First-principles data

With LAK + Landauer transport, we obtain for a melt-quenched TaN film of about 20 Å thickness between two fcc Rh(111) crystals (the lowest in energy of 3 small samples, listed from the bottom up, close-packed rows parallel, the two leads twinned) (remark: the same calculation in r2SCAN missed its lab check on sharp joins of pure metals; a learned potential made the glass) a specific resistance of 9.09 fΩ m², a mean electron reflection probability of 95.3 % and a Landauer conductance per area of 0.1049 ×10¹⁵ S/m².
Calculations on the Σ13 (31-40)[0001] symmetric tilt grain boundary in hcp Ru with LAK + Landauer transport (remark: the same calculation in r2SCAN missed its lab check) yield a specific resistance of 0.694 fΩ m², a mean electron reflection probability of 50.2 % and a Landauer conductance per area of 0.7246 ×10¹⁵ S/m².
With PBEsol + Landauer transport, we obtain for the D022 Al3Nb(112) / 7.3 O atoms per nm² / D022 Al3Nb(112) junction (bottom-up layer sequence, 0° between close-packed rows, leads aligned with one another) (remark: the same calculation in r2SCAN missed its lab check on sharp joins of pure metals; an idealized interface; sensitive to the cell, as the crystal has few channels; its magnetic state is unsure) a specific resistance of 11.0 fΩ m², a mean electron reflection probability of 54.3 % and a Landauer conductance per area of 0.04931 ×10¹⁵ S/m².
With PBEsol + SOC + Landauer transport, we obtain for the Σ79 (10 7 3)[-111] symmetric tilt grain boundary in bcc W (remark: the same calculation in r2SCAN missed its lab check) a specific resistance of 1.40 fΩ m², a mean electron reflection probability of 52.1 % and a Landauer conductance per area of 0.3710 ×10¹⁵ S/m².
Calculations on the (301)[010] symmetric tilt grain boundary in C11b WSi2 with PBEsol + Landauer transport (remark: the same calculation in r2SCAN missed its lab check on pure metals' clean boundaries; sensitive to the cell, as the crystal has few channels) yield a specific resistance of 11.8 fΩ m², a mean electron reflection probability of 62.4 % and a Landauer conductance per area of 0.05302 ×10¹⁵ S/m².
Calculations on the Σ79 (11 1 6)[11-2] symmetric tilt grain boundary in bcc Mo with LAK + Landauer transport (remark: the same calculation in r2SCAN missed its lab check) yield a specific resistance of 0.878 fΩ m², a mean electron reflection probability of 50.5 % and a Landauer conductance per area of 0.5750 ×10¹⁵ S/m².
With PBEsol + Landauer transport, we obtain for the (3 1 0)-plane anti-phase boundary produced by a 1/2[1 1̄ 1] translation in NiAl (structure type CsCl) (remark: the same calculation in r2SCAN missed its lab check on pure metals' clean boundaries) a specific resistance of 0.289 fΩ m², a mean electron reflection probability of 22.5 % and a Landauer conductance per area of 0.7793 ×10¹⁵ S/m².
With PBEsol + SOC + Landauer transport, we obtain for the fcc gold (113) grain boundary (Σ11, symmetric tilt about [11̄0]) (remark: the same calculation in r2SCAN missed its lab check) a specific resistance of 0.0829 fΩ m², a mean electron reflection probability of 6.77 % and a Landauer conductance per area of 0.8171 ×10¹⁵ S/m².
With LAK + Landauer transport, we obtain for the asymmetric 25.9° tilt grain boundary about [111], (-9 16 -7)/(-1 1 0) in fcc Cu (remark: the same calculation in r2SCAN missed its lab check; a form of nearly equal energy has another resistance) a specific resistance of 0.178 fΩ m², a mean electron reflection probability (incident from the (-9 16 -7) grain) of 15.3 %, a mean electron reflection probability (incident from the (-1 1 0) grain) of 18.7 % and a Landauer conductance per area of 0.9530 ×10¹⁵ S/m².
Calculations on the Σ3 (110) twist grain boundary in fcc Ir with LAK + Landauer transport (remark: the same calculation in r2SCAN missed its lab check) yield a specific resistance of 0.640 fΩ m², a mean electron reflection probability of 55.9 % and a Landauer conductance per area of 0.8734 ×10¹⁵ S/m².
Calculations on the a fault with a vector of about [0.67 -0.67 0.5], which began as the antiphase boundary on (1 1 0) with displacement vector 1/2[1 -1 1] in CsCl-type IrAl with PBEsol + SOC + Landauer transport (remark: the same calculation in r2SCAN missed its lab check on pure metals' clean boundaries; it slid to another displacement vector as it relaxed) yield a specific resistance of 9.36 fΩ m², a mean electron reflection probability of 74.1 % and a Landauer conductance per area of 0.07919 ×10¹⁵ S/m².
With PBEsol + Landauer transport, we obtain for the fcc Rh(111) / 12.4 S atoms per nm² / fcc Rh(111) junction (listed from the bottom up, close-packed rows parallel, the two leads twinned) (remark: the same calculation in r2SCAN missed its lab check on sharp joins of pure metals; an idealized interface; a lower structure may exist) a specific resistance of 0.998 fΩ m², a mean electron reflection probability of 68.4 % and a Landauer conductance per area of 0.6852 ×10¹⁵ S/m².
With r²SCAN + Landauer transport, we obtain for the hcp Ru(0001) / 7 atomic planes of Ta-terminated WC-type TaN(0001) / hcp Ru(0001) junction (bottom/middle/top, surface cell ratio 16:13:16, ε_max = 1.4%, in-plane rotation of close-packed rows between adjacent crystals 14° (lower interface), 14° (upper interface)) (remark: this method missed its lab check on sharp joins of pure metals; an idealized interface) a specific resistance of 40.1 fΩ m², a mean electron reflection probability of 98.5 % and a Landauer conductance per area of 0.02458 ×10¹⁵ S/m².
Calculations on the Mo/Re/Mo structure with (110)-oriented bcc Mo on both sides of 4 monolayers of (0001)-oriented hcp Re (bottom/middle/top, surface cell ratio 14:15:14, ε_max = 0.9%, in-plane rotation of close-packed rows between adjacent crystals 11° (lower interface), 11° (upper interface)) with r²SCAN + Landauer transport (remark: this method missed its lab check on sharp joins of pure metals; an idealized interface) yield a specific resistance of 1.31 fΩ m², a mean electron reflection probability of 60.3 % and a Landauer conductance per area of 0.4603 ×10¹⁵ S/m².
Calculations on the TaN(111) (B1, N-terminated)/Ir(111) (A1) heterojunction (from bottom to top, interface supercell of 3:4 surface cells, strain no more than 0.5%, close-packed rows 30° off those of the crystal before) with PBEsol + SOC + Landauer transport (remark: the same calculation in r2SCAN missed its lab check on sharp joins of pure metals; an idealized interface) yield a specific resistance of 1.75 fΩ m², a mean electron reflection probability (incident from the lower TaN) of 72.9 %, a mean electron reflection probability (incident from the upper Ir) of 76.7 % and a Landauer conductance per area of 0.4275 ×10¹⁵ S/m².
Calculations on the Σ75 (7-51)[11-2] symmetric tilt grain boundary in fluorite CoSi2 with PBEsol + Landauer transport (remark: the same calculation in r2SCAN missed its lab check on pure metals' clean boundaries; a lower structure may exist) yield a specific resistance of 1.63 fΩ m², a mean electron reflection probability of 56.9 % and a Landauer conductance per area of 0.3493 ×10¹⁵ S/m².
Calculations on the Σ43 (335)[1-10] symmetric tilt grain boundary in CsCl-type RuAl with LAK + Landauer transport (remark: the same calculation in r2SCAN missed its lab check on pure metals' clean boundaries) yield a specific resistance of 0.858 fΩ m², a mean electron reflection probability of 54.2 % and a Landauer conductance per area of 0.6315 ×10¹⁵ S/m².
Calculations on the asymmetric 33.6° grain boundary (-2 -13 5)/(-3 -3 2) (Σ33) in bcc Ta with r²SCAN + Landauer transport (remark: this method missed its lab check; a lower structure may exist; a form of nearly equal energy has another resistance) yield a specific resistance of 1.42 fΩ m², a mean electron reflection probability (incident from the (-2 -13 5) grain) of 71.4 %, a mean electron reflection probability (incident from the (-3 -3 2) grain) of 70.9 % and a Landauer conductance per area of 0.4997 ×10¹⁵ S/m².
With LAK + Landauer transport, we obtain for the Σ21 (541)[-111] symmetric tilt grain boundary in fcc Al (remark: the same calculation in r2SCAN missed its lab check) a specific resistance of 0.374 fΩ m², a mean electron reflection probability of 33.5 % and a Landauer conductance per area of 0.8962 ×10¹⁵ S/m².
With PBEsol + Landauer transport, we obtain for the Σ11 (113)[1-10] symmetric tilt grain boundary in bcc Nb (remark: the same calculation in r2SCAN missed its lab check) a specific resistance of 0.585 fΩ m², a mean electron reflection probability of 52.9 % and a Landauer conductance per area of 0.9051 ×10¹⁵ S/m².
With PBEsol + Landauer transport, we obtain for the asymmetric 88° grain boundary (0 -1 1)/(2 3 -1) in δ-Ni2Si (remark: the same calculation in r2SCAN missed its lab check on pure metals' clean boundaries) a specific resistance of 1.68 fΩ m², a mean electron reflection probability (incident from the (0 -1 1) grain) of 51.3 %, a mean electron reflection probability (incident from the (2 3 -1) grain) of 53.3 % and a Landauer conductance per area of 0.3121 ×10¹⁵ S/m².
With LAK + Landauer transport, we obtain for a twin boundary on the (213̄1) plane of WC-type MoP (remark: the same calculation in r2SCAN missed its lab check on pure metals' clean boundaries) a specific resistance of 1.94 fΩ m², a mean electron reflection probability of 54.2 % and a Landauer conductance per area of 0.2788 ×10¹⁵ S/m².
With r²SCAN + Landauer transport, we obtain for the Σ3 (111)[1-10] symmetric tilt grain boundary in rock-salt TiC (remark: this method missed its lab check on pure metals' clean boundaries) a specific resistance of 4.45 fΩ m², a mean electron reflection probability of 59.7 % and a Landauer conductance per area of 0.1343 ×10¹⁵ S/m².
Calculations on the hcp Ru(0001) / one sheet of 2H-TaS2 / hcp Ru(0001) junction (bottom to top, 13:9:13 surface-cell match, max strain 1.3%, close-packed rows of each layer rotated 14° then 14° from the layer below, zigzag rows for the sheet) with LAK + Landauer transport (remark: the same calculation in r2SCAN missed its lab check on sharp joins of pure metals; an idealized interface) yield a specific resistance of 6.86 fΩ m², a mean electron reflection probability of 92.0 % and a Landauer conductance per area of 0.1341 ×10¹⁵ S/m².